Simulation summary

one added water molecule (whole or as two hydroxyls) in amorphous In-Ga oxide (In:Ga = 3:1), at a site beside a void where it rests at charge 0 as two hydroxyls, with O bonded to Ga at 2.17 Å, In at 2.21 Å, In at 2.29 Å, and O bonded to In at 2.16 Å, In at 2.19 Å, In at 2.35 Å; HSE06 (relaxed in HSE06) (remark: a learned potential made the glass; not checked against measurements, and a related check on crystals missed; one site in one model); dissociation energy ΔE_diss (intact molecule → two hydroxyls) -1.47 eV
tetragonal lanthanum nickel borocarbide (I4/mmm), at the r2SCAN equilibrium geometry; LAK; a-axis ρ₀λ figure of merit in the constant-mean-free-path approximation 10.5 ×10⁻¹⁶ Ω m²; (ρ₀λ)_c, constant mean free path 19.9 ×10⁻¹⁶ Ω m²; ρ0λ from the directionally averaged conductivity in the constant-mean-free-path approximation 12.5 ×10⁻¹⁶ Ω m²
reaction Si2H6* → 2 SiH3* on Si-terminated C54-TiSi2(111); RPBE//rev-vdW-DF2 (remark: no saddle, as the path falls straight to the products); apparent barrier along the proposed path, referenced to the gas-phase reactant 0.79 eV
one H atom on free-standing pristine graphene, at the transition state for passing through; r2SCAN+rVV10; guest harmonic frequency ω (highest mode, sheet held rigid) 1775 1/cm; 2nd highest harmonic wavenumber of the guest with the sheet frozen 1174 1/cm; harmonic wavenumber of the guest with the sheet held still (3rd highest mode, negative if imaginary) -1599 cm-1
loss of one F atom from adsorbed Rh(C₂H₅)F₃ to the Al/Rh-terminated RhAl(110) surface, leaving Rh(C₂H₅)F₂* and F*; rev-vdW-DF2 (remark: this method puts whole depositions too far uphill); reaction energy for separately adsorbed reactants and products -0.13 eV
a-SiO₂ surface, OH coverage 4.1 nm⁻², reaction O-H* + SiMe3(NC4H8) → O-SiMe3* + pyrrolidine (first ligand exchange), surface cell area 1.45 nm²; ωB97M-V//r2SCAN+rVV10 (remark: r2SCAN+rVV10 missed its lab check on barriers; a barrierless path may exist; one patch of a glass that a learned potential made; the saddle covers only part of the step); Ea (relative to an intermediate) 0.42 eV; energy of the transition state above the separated reactants -0.79 eV; activation energy of the reverse reaction starting from the adsorbed products 1.07 eV; Ea,overall incl. desorption (largest energy increase from any state to a later one) 0.88 eV
sapphire (aluminum oxide), Ge on the Al site neighboring an O monovacancy, charge -2, spin 1/2, about C1 symmetry, nucleus: O with 4 Al at 1.86 to 1.96 Å, 3.0 Å from the atom with the most spin; r2SCAN on HSE06 geometries; eQV_zz/h at the ¹⁷O nucleus 1.90 MHz; atomic spin population (Voronoi partitioning) 0.024 electrons
clean Cu(111), reaction Ru(EtCp)2 → C14H17Ru* + H* (by C-H scission; Ru(EtCp)2 = bis(ethylcyclopentadienyl)ruthenium) at a full inhibitor layer of pivalic acid (bound by tBuCOOH → C5H9O2* + ½ H2; 3.4 per nm²), less one molecule per cell,, 1.48 nm² supercell, gas pressure 10 Pa; transition-state theory on optB88-vdW//r2SCAN+rVV10 (remark: not checked against measurements; the inhibitors move aside, over an unknown barrier; with estimated vibrations); Arrhenius activation energy for reaction from the adsorbed state (250 °C) 1.05 eV; log10 of the rate constant from the adsorbed state in s⁻¹ at 250 °C 3.8; log10 of the reverse rate constant in s⁻¹ at 250 °C 6.8; decadic logarithm of the reaction probability per incident molecule at 250 °C -7.9
CH₃C(CH₂)NH₂* on Ni/Si-terminated NiSi(111); rev-vdW-DF2; ΔZPE_ads 0.08 eV; net QTAIM charge on the adsorbate -1.25 e; work function change upon adsorption at one adsorbate per 1.16 nm² -0.94 eV; ω_max of the adsorbate (harmonic) 3313 1/cm
low-density amorphous InGaZnO₄ (5.24 g/cm³), Ga atom (neighbours O at 1.81, 1.91 and 1.92 Å; nearest metal Zn at 2.75 Å; 1.82 Å from the defect) with the most spin in its sphere at an O vacancy (charge +1; the missing O was bonded to 2 Ga and 1 Zn; nearest metals Ga at 1.8 Å, Ga at 1.8 Å, Zn at 2.1 Å, Zn at 2.9 Å and Zn at 3.6 Å); LAK on r2SCAN geometries (remark: a learned potential made the glass; the structure isn't a minimum in HSE06; this form is never the stable one in HSE06); s contribution to the local spin moment in the PAW sphere 0.132 electrons; atomic p spin population (PAW sphere) 0.120 electrons; atomic d spin population ρd within the PAW radius 0.002 electrons
zinc-blende GeSi, Nb on the Si site, ordered cell, 1 × 10²⁰ defects per cm³, each with charge -1 and 2 unpaired electrons, no phonon scattering by free carriers; PBEsol (partly with r2SCAN force constants) + T-matrix and Boltzmann transport (remark: the same calculation in r2SCAN missed its lab check on dopants that give free carriers; leaves out scattering by the defect's spin or reorientation; from a small supercell, whose images affect the defect strongly; the real, disordered material conducts heat much less well); κph at T = 200 K 51.2 W m-1 K-1; κph at T = 400 K 29.6 W m-1 K-1; κph at T = 600 K 21.8 W m-1 K-1
amorphous In-Zn oxide (In:Zn = 1:3), Zn atom (bonded to 4 O; to 5 O without the defect; 2.39 Å from the defect) at an O vacancy holding one H (charge -1; as H on metal; the missing O was bonded to 2 In and 2 Zn; nearest metals Zn at 1.8 Å, In at 2.0 Å, In at 2.3 Å, Zn at 2.4 Å and Zn at 3.3 Å); LAK on r2SCAN geometries (remark: such values missed their lab check; a learned potential made the glass; it may ionize in a larger cell; metals trap two of the electrons, and in HSE06 such forms are almost never as stable as charge +1); QCC C_Q for Zn-67 -25.8 MHz
the gas-phase ion-pair formation e⁻ + Ru(cod)(CO) → Ru(cod)⁻ + CO⁺ + e⁻, cod: 1,5-cyclooctadiene; r2SCAN-D4//ωB97X-D3(BJ) (remark: not checked against measurements); 0 K thermochemical threshold energy 15.70 eV
gaseous ZnFI, name: fluoroiodozinc; binary-encounter-Bethe (BEB) theory on Hartree-Fock orbitals with an ωB97M-V threshold (remark: not checked against measurements); kiz (Maxwellian, Te = 2 eV) 3.2e-16 m³/s; kiz (Maxwellian, Te = 3 eV) 2.5e-15 m³/s; kiz (Maxwellian, Te = 5 eV) 1.4e-14 m³/s; kiz (Maxwellian, Te = 10 eV) 6.6e-14 m³/s
a free-standing (001) film of 6 cation layers cut from polar orthorhombic (Pca21) ZrO2, polar axis c, 1×2 cell, with 2 × (OH⁻ added on the positive face and H⁺ added on the negative face), doped with 2 Al for Zr and 1 O vacancy per 53 Å² cell, dopants in the outermost cation layer at the polarization's negative face; one-shot HSE06 on r2SCAN+rVV10 orbitals and geometries (remark: the same calculation in r2SCAN+rVV10 missed its lab check; includes a lasting rearrangement of the host; the doped film is only metastable with the dopants in the middle); E_seg (referenced to the film center, negative if favorable) -0.920 eV per Al
TiN(111) capped by 1 ML O in the next-layer N positions, with one in three O bearing H, tetrakis(dimethylamido)molybdenum adsorbed, 0.93 nm² supercell, gas pressure 10 Pa; transition-state theory on optB88-vdW//r2SCAN+rVV10 (remark: not checked against measurements; a lower, reacted state exists); log10(θ) at adsorption-desorption equilibrium for the intact molecule, 250 °C, reactions ignored -2.0
Ca-doped Sr₂TiO₄ (Ruddlesden-Popper phase, 2 Sr replaced per 4 formula units), lowest arrangement found, stress-free, space group Cm, the ideal Ruddlesden-Popper cell's axes a ≤ b; DFT (PBEsol) (remark: not checked against measurements; its symmetry isn't settled); cell parameter a 3.867 Å; lattice constant b 3.870 Å; lattice constant c 12.281 Å; volume per formula unit 91.90 Å^3; mean octahedron–anion–octahedron bond angle 174.6 °
amorphous oxide with a metal composition of In:Ga:Zn = 1:3:2, O atom (bonded to 3 Ga at 1.86 to 2.05 Å), pristine, quenched model 5; LAK on r2SCAN geometries (remark: such values missed their lab check; a learned potential made the glass; the sign means little, as η is near 1); NQCC C_Q for ¹⁷O 4.28 MHz
amorphous carbon-doped silicon oxide (SiCOH) with a methyl/Si molar ratio of two thirds (represented by Si₂₇C₁₈O₄₅H₅₄), reaction Si-CH3 + H2S → Si-SH + CH4 of one molecule with one Si-CH3 bond, at one 1.84 Å Si–C linkage selected for a low-energy final state, target Si bonded to 3 O and 1 C, leaving C to 3 H and 1 Si, with Si–C–X angles of 110°, 111° and 111°; r2SCAN on r2SCAN+rVV10 geometries (remark: barely checked against measurements; the glass is a bond-switching model; probably about 0.2 eV too low, to judge by coupled cluster on molecules); transition-state energy relative to the gas-phase molecule and pristine glass 2.79 eV; activation energy relative to the molecule's lowest-energy state next to the bond 2.92 eV
surface reaction NH₂NH_ads → NHNH_ads + H_ads on single-crystal Mo(111); optB88-vdW//rev-vdW-DF2 (remark: not checked against measurements); reaction energy for separately adsorbed reactants and products -0.17 eV
cleavage of SiCl₃CH₂CHCH₂* into CH₂CHCH₂* and SiCl₃* on PtSi(011) terminated by Si (axis convention b < a < c); rev-vdW-DF2 (remark: a lower path, on which other bonds change too, may exist); C-Si bond length in the transition state (breaking bond) 1.99 Å; magnitude of the imaginary frequency at the transition state in the rigid-slab approximation 78 1/cm; net Bader charge on the adsorbate in the activated complex -0.42 e; ZPE correction to Ea,fwd -0.07 eV
hydroxylated m-HfO₂(1̄11) with terminal and bridging OH coverages of 2.3 and 2.3 nm⁻², I atom (bonded to C, and to Hf of the surface) of intact adsorbed EtI, coverage 0.76 × 10¹⁴ cm⁻²; r2SCAN+rVV10; d(I–C) 2.18 Å; bond length between adsorbate I and surface Hf 3.20 Å; z − z(top heavy atom of the adsorbate-free surface) 1.5 Å
aqueous equilibrium [Al(H2O)6]³⁺ + C6H6NO6³⁻ ⇌ [Al(C6H6NO6)(H2O)2] + 4 H2O, ligand, in any protonation state: nitrilotriacetate; r2SCAN-D4/SMD//B3LYP-D4 with no outer waters (remark: the same calculation in ωB97M-V/SMD missed its lab check; the method's mean absolute error on like measurements is 8.8 log units); decadic logarithm of the complexation constant at 25 °C 44.9
cubic Mo₃Al (Pm3̄n), off-center substitutional H at the Al site; DFT (PBEsol) (remark: not checked against measurements); ΔEf relative to the most stable H site (Mo-rich limit set by E_f = 0 for a native defect) 1.22 eV; ΔEf relative to the most stable H site (Al-rich limit set by E_f = 0 for a native defect) 3.26 eV; formation energy relative to the most stable H site, at the midpoint of the chemical potential range 2.24 eV